Computed values

formula	symmetry	case	theory	remark	result
Mg₆In₂Ga	P6̄2m, #189	neutral Mg monovacancy (13-fold site), relative to the pure elements, supercell of 27 atoms	r2SCAN	doubtful	formation enthalpy 0.76 eV
Pb₂HgS₃(100) surface	C2/m, #12	6.0 Å slab	SCAN+rVV10	doubtful: it includes the strain energy of another functional's geometry	E_surf 0.65 J/m²
beta-Hg	I4/mmm	neutral He interstitial, 32-atom cell, from the pure elements	PET-OMat-S (machine-learned potential)	-	formation enthalpy 0.34 eV
BaH₄O₂I₂	C2/c, #15	S on the I site, 1/8 substitution	r²SCAN+rVV10	doubtful: the result may have an error that comes from the set-up or the analysis	highest spin moment of any atom 0.556 μ_B
C15 NbCr₂	Fd3̄m, #227	Na on the Cr site, 1/16 substitution	PBEsol	-	substitution energy 4.46 eV
V₂CoNi₂Si₄	P3m1, #156	-	HSE06	-	mean density of states in a window of roughly ±0.4 eV centred on EF 0.278 states/eV per atom; spin polarisation of the electronic states near the Fermi level -30.94 %; highest spin moment of any atom 1.149 μ_B
α-Sn	Fd-3m	Lu substituting for Sn, 12.5% Lu	PBEsol	-	mean density of states in a window of roughly ±0.4 eV centred on EF 0.662 states/eV per atom
FeCu₈(110) surface	I4/mmm, #139	10.7 Å slab	EV93	not the ground state	calculated bandgap 0.00 eV
Fr₄Zn₂Cd₂Sb₃As	Imm2, #44	-	HSE06	-	ΔHf -0.39 eV/atom
MnP-type palladium monosilicide(110) surface	-	8.7 Å slab	rev-vdW-DF2	-	work function φ 4.80 eV
Cs2PoAt6	Fm-3m	(111) surface, 20.7 Å film	optB88-vdW	-	CBM depth below vacuum 4.48 eV
calcium nitride hydride(110) surface	Fd3̄m, #227	8.8 Å slab	LDA	-	CBM depth below vacuum 1.74 eV